Q: What does PBEsol give for ScBa2BiO6 (P4/mmm) (+4.5% biaxial strain in the (001) plane, other dimensions held)?
A: The average nearest-neighbor distance is 2.300 Å, the shortest bond length from O to its first coordination sphere is 2.083 Å and the maximum distance from O to its first-shell neighbors is 2.200 Å.

Task: estimate the PBE result for O6 Pb2 Ru1 Ti1 (Fm-3m) (at the lattice parameters of Ba₂TiRuO₆).
Answer: average nearest-neighbor distance 2.174 Å and mean distance d_avg of the 12 nearest atoms from the Pb site 2.844 Å

Task: estimate the PBEsol result for lutetium niobate (I4₁/amd) (at the lattice parameters of DyNbO₄).
Answer: average nearest-neighbor distance 1.918 Å and mean distance d_avg of the 8 nearest atoms from the Lu site 2.393 Å

Task: estimate the rev-vdW-DF2 result for MoSnTe4 (P-6m2) (on the lattice of MoVTe4).
Answer: average nearest-neighbor distance 2.866 Å and mean distance d_avg of the 6 nearest atoms from the Sn site 3.016 Å

Q: What does PBEsol give for Al4 Co1 Ni2 Ti1 (Pmmm) (at the lattice parameters of CoNi₂CuAl₄)?
A: The average nearest-neighbor distance is 2.449 Å and the mean distance d_avg of the 8 nearest atoms from the Ti site is 2.587 Å.

Q: What does PBE give for Al7 As6 P1 (R3m) (at the lattice parameters of Ga₇PAs₆)?
A: The average nearest-neighbor distance is 2.464 Å and the mean distance d_avg of the 4 nearest atoms from the Al site is 2.473 Å.

Task: estimate the r²SCAN result for Sn3Si (P-4m2) (+1.6% uniaxial strain along [110], other dimensions held).
Answer: average nearest-neighbor distance 2.702 Å, shortest bond length from Si to its first coordination sphere 2.665 Å and maximum distance from Si to its first-shell neighbors 2.665 Å

Q: What does PBE give for Na4Cd2CS2 (P4/mmm) (on the lattice of Na4Mg2CS2)?
A: The average nearest-neighbor distance is 2.613 Å and the mean distance d_avg of the 2 nearest atoms from the Cd site is 2.332 Å.

Task: estimate the PBEsol result for ordered Hf₀.₅Ti₀.₅O₂ (P-42₁m) (at the lattice parameters of HfSnO₄).
Answer: average nearest-neighbor distance 1.982 Å and mean distance d_avg of the 6 nearest atoms from the Ti site 2.035 Å

Q: What does PBEsol give for ordered Sn₀.₂₅Si₀.₇₅C (P3m1) ((0001) in-plane biaxial strain of +3%, no out-of-plane cell relaxation)?
A: The average nearest-neighbor distance is 1.929 Å, the shortest bond length from Si to its first coordination sphere is 1.868 Å and the maximum distance from Si to its first-shell neighbors is 1.994 Å.

Q: What does PBEsol give for As1 I1 Mg2 (P3m1) ((10-10) in-plane biaxial strain of -2.25%, no out-of-plane cell relaxation)?
A: The average nearest-neighbor distance is 2.648 Å, the shortest bond length from I to its first coordination sphere is 2.769 Å and the maximum distance from I to its first-shell neighbors is 3.036 Å.

Q: What does PBE+D3(BJ) give for Cd2 Cl6 Zn1 (C2/m) ((010) in-plane biaxial strain of +1.6%, no out-of-plane cell relaxation)?
A: The average nearest-neighbor distance is 2.562 Å, the shortest bond length from Cd to its first coordination sphere is 2.641 Å and the maximum distance from Cd to its first-shell neighbors is 2.692 Å.

Task: estimate the PBE result for Bi1 In1 O2 S1 (I4mm) (at the lattice parameters of BiInO₂Se).
Answer: average nearest-neighbor distance 2.432 Å and mean distance d_avg of the 21 nearest atoms from the S site 3.571 Å

Task: estimate the PBE result for rhodium aluminide (Pm-3m) (at the lattice parameters of NiAl).
Answer: average nearest-neighbor distance 2.506 Å and mean distance d_avg of the 8 nearest atoms from the Rh site 2.506 Å

Q: What does r²SCAN give for titanium orthosilicate (P6₃mc) (at the lattice parameters of SnSiO₄)?
A: The average nearest-neighbor distance is 1.691 Å and the mean distance d_avg of the 4 nearest atoms from the Ti site is 1.851 Å.

Q: What does PBE give for thallium gallium diselenide (I222) (+3% [010] uniaxial strain, lateral dimensions fixed)?
A: The average nearest-neighbor distance is 2.729 Å, the shortest bond length from Ga to its first coordination sphere is 2.471 Å and the maximum distance from Ga to its first-shell neighbors is 4.099 Å.